We ran DD-r²SCAN on W at the In position neighboring an In-site vacancy (WIn–VIn) in indium gallium zinc oxide [No. 10] (ordered cation sublattice, most stable configuration taken separately for each charge state) (remark: the supercell may bias an open shell's anisotropy; not checked against measurements) and found that its lowest principal elastic dipole moment at charge +1 and EF = Ev (positive sign: defect expands the lattice) is -7.0 eV, its intermediate principal value of the elastic dipole tensor (positive = expansive) for charge state +1, Fermi level at the VBM is -3.8 eV and its largest principal value of the elastic dipole tensor in charge state +1 with the Fermi level at the VBM (positive for lattice expansion) is 10.9 eV.

When the band of the rock of NH2 bonded to Si (4 modes per cell) at the reacting site after the step N-H* + HfCl4 → N-HfCl3* + HCl on (101) surface of α-cristobalite SiO2 with 4.9 NH2 groups per nm² (cell area 1.6 nm²) is calculated with PBEsol (remark: not checked against measurements; one of several forms of this termination; the product may have lower forms; less sure, as it couples to atoms that were held; rough, from few k-points), the absolute IR intensity A per cell (E ∥ surface, both directions summed) is 480 km/mol.